Computed values

We ran r2SCAN on r2SCAN+rVV10 geometries on a T-phase (P42/nmc) ZrO$_{2}$ (101) film with 6 layers of metal ions and vacuum on both sides (indexed on a 3.6 × 3.6 × 5.2 Å cell, clean, co-doped with 1 Al for Zr and 1 F for O per 45 Å² cell in the second cation layer) (remark: not checked against measurements) and found that its ΔE$_{sol}$ per Al dopant, α-Al2O3 + HF → m-ZrO$_{2}$ + H$_{2}$O is -0.133 eV per Al and its Δ(E$_{vac}$,near − E$_{vac}$,far) on doping (faces near to and far from the dopants) is -0.03 eV.
We ran PBEsol on r2SCAN+rVV10 geometries on an m-HfO$_{2}$ (111) slab in vacuum (P21/c, 6 cation layers) (no surface passivation, Al incorporated on Hf sites of the uppermost cation layer, 2 per 49 Å² cell along with 1 oxygen vacancy) (remark: not checked against measurements) and found that its E$_{sol}$ (α-Al2O3 and m-HfO$_{2}$ references) is 0.648 eV per Al and its Δ(E$_{vac}$,near − E$_{vac}$,far) on doping (faces near to and far from the dopants) is 0.23 eV.